When the 48 In atoms in amorphous In-Ga oxide (In:Ga = 2:1) (defect-free, quenched sample 6) is calculated with HSE06 on r2SCAN geometries (remark: such values missed their lab check, which had only other elements; a learned potential made the glass), the mean absolute ¹¹⁵In quadrupolar coupling constant C_Q over all sites is 215 MHz, the mean absolute ¹¹⁵In quadrupolar coupling constant C_Q over the 20 sites coordinated by 5 O atoms is 217 MHz and the mean absolute ¹¹⁵In quadrupolar coupling constant C_Q over the 26 sites coordinated by 6 O atoms is 216 MHz. When the 36 In atoms in amorphous In-Ga-O with In:Ga = 1:1 (sample 6, generated by quenching, no defect introduced) is calculated with HSE06 on r2SCAN geometries (remark: such values missed their lab check, which had only other elements; a learned potential made the glass), the mean absolute ¹¹⁵In quadrupolar coupling constant C_Q over all sites is 229 MHz, the mean absolute ¹¹⁵In quadrupolar coupling constant C_Q over the 19 sites coordinated by 5 O atoms is 237 MHz and the mean absolute ¹¹⁵In quadrupolar coupling constant C_Q over the 15 sites coordinated by 6 O atoms is 212 MHz.